Computed values

With r²SCAN+rVV10, we obtain for the reaction SiMe3(NMe2) → SiMe3* + NMe2* (dissociative adsorption) on pristine Ni(111) surface (periodic surface cell, 0.83 nm²) (remark: other bonds change too) a ZPE contribution to the overall reaction energy, from the separated reactants to the product of -0.04 eV.

Calculations on the reaction Si-O + HCl → Si-Cl + H-O of one molecule with one Si-O bond in amorphous-phase Zn2SiO4 (for a representative 1.63 Å bond between the Si under attack (bound to 4 O) and the leaving-group O (bound to 1 Si and 2 Zn, at 122° and 129° to the bond)) with r²SCAN+rVV10 (remark: a learned potential made the glass; other bonds change too; the molecule falls apart with no barrier) yield a ZPE correction to the reaction energy (from the gas-phase molecule and pristine glass) of 0.17 eV.

With r²SCAN+rVV10, we obtain for the reaction Sc-O + HF → Sc-F + H-O of one molecule with one Sc-O bond in amorphous Sc2O3 (at one 2.06 Å bond picked for a low transition state, with the attacked Sc bonded to 6 O, and the leaving O to 4 Sc at angles of 98°, 103° and 145° to the bond) (remark: a learned potential made the glass; other bonds change too; the molecule falls apart with no barrier; the attacked bond doesn't fully break) a ZPE correction to the reaction energy (from the gas-phase molecule and pristine glass) of 0.09 eV.

With r²SCAN+rVV10, we obtain for the reaction N-H* + Sn(NMe2)4 → N-Sn(NMe2)3* + HNMe2 (first ligand exchange) on TiN(111) with a full monolayer of NH in the next-layer N positions (periodic surface cell, 0.93 nm²) a difference in zero-point energy between the separated products and the separated reactants (products minus reactants) of 0.02 eV.